Computed values

gas-phase ion-pair formation e⁻ + SnCl4(PMe3) → SnCl3(PMe3)⁺ + Cl⁻ + e⁻
functional: PBE0-D3(BJ)//ωB97X-D3(BJ)
remark: not checked against measurements
thermochemical threshold energy at 0 K: 6.04 eV

gas-phase dissociative ionization e⁻ + GaMe3(SMe2) → GaMe3⁺ + Me2S + 2 e⁻
functional: r2SCAN-D4//ωB97X-D3(BJ)
remark: not checked against measurements
thermochemical threshold energy at 0 K: 8.95 eV

Co(CO)(NO)⁻ formation through loss of neutral N$_{2}$ in DEA to gaseous Co(CO)(NO)(N$_{2}$)
functional: PBE0-D3(BJ)//ωB97X-D3(BJ)
remark: not checked against measurements
thermochemical threshold energy at 0 K: -0.88 eV

the gas-phase dissociative electron attachment e⁻ + Cu(C2H4) → Cu⁻ + C2H4
functional: CCSD(T)//ωB97X-D3(BJ)
remark: not checked against measurements
thermochemical threshold energy at 0 K: -0.96 eV

gas-phase dissociative electron attachment e⁻ + GeH2(SMe2) → GeH2⁻ + Me2S
functional: r2SCAN-D4//ωB97X-D3(BJ)
remark: not checked against measurements
thermochemical threshold energy at 0 K: -0.14 eV

the gas-phase dissociative ionization e⁻ + AsH2(OiPr) → AsH2⁺ + OiPr + 2 e⁻
functional: r2SCAN-D4//ωB97X-D3(BJ)
remark: not checked against measurements
thermochemical threshold energy at 0 K: 12.30 eV

gas-phase reaction e + GeFCl$_{3}$ → GeCl$_{3}$ + F⁺ + 2e
functional: B2GP-PLYP-D3(BJ)//ωB97X-D3(BJ)
remark: not checked against measurements
thermochemical threshold energy at 0 K: 22.45 eV

gas-phase dissociative ionization e⁻ + Ta(tBu)F4 → Ta(tBu)F3⁺ (rearranged) + F + 2 e⁻
functional: ωB97M-V//ωB97X-D3(BJ)
remark: not checked against measurements
thermochemical threshold energy at 0 K: 12.58 eV

gas-phase dissociative electron attachment e⁻ + B(NMe2)2 → B(NMe2) + NMe2⁻
functional: ωB97M-V//ωB97X-D3(BJ)
remark: not checked against measurements
thermochemical threshold energy at 0 K: 2.69 eV

electron-impact ion-pair formation from gas-phase Si(SiCl$_{3}$)Cl giving rearranged Si(SiCl$_{3}$)⁺ and Cl⁻
functional: r2SCAN-D4//ωB97X-D3(BJ)
remark: not checked against measurements
thermochemical threshold energy at 0 K: 8.03 eV

gas-phase dissociative electron attachment e⁻ + ZrEt4 → ZrEt3⁻ + C2H5
functional: r2SCAN-D4//ωB97X-D3(BJ)
remark: not checked against measurements
thermochemical threshold energy at 0 K: 2.35 eV

gas-phase reaction e + SnHI → SnH + I⁺ + 2e
functional: CCSD(T)//ωB97X-D3(BJ)
remark: not checked against measurements
thermochemical threshold energy at 0 K: 12.88 eV

dissociative electron capture by ZnH(SiH$_{3}$) in the gas phase giving ZnH + SiH$_{3}$⁻
functional: PBE0-D3(BJ)//ωB97X-D3(BJ)
remark: not checked against measurements
thermochemical threshold energy at 0 K: 1.53 eV

the gas-phase dissociative electron attachment e⁻ + Co(CO)2(NO)(CNMe) → Co(CO)2(NO)⁻ + CNMe, CNMe: methyl isocyanide
functional: ωB97M-V//ωB97X-D3(BJ)
remark: not checked against measurements; spin-contaminated
thermochemical threshold energy at 0 K: -0.16 eV

gas-phase DEA reaction SF$_{4}$Cl + e⁻ → SF$_{3}$Cl⁻ + F
functional: ωB97M-V//ωB97X-D3(BJ)
remark: not checked against measurements
thermochemical threshold energy at 0 K: -0.41 eV

gas-phase dissociative electron attachment e⁻ + TaPhF4 → TaF4 + Ph⁻
functional: r2SCAN-D4//ωB97X-D3(BJ)
remark: not checked against measurements
thermochemical threshold energy at 0 K: 2.52 eV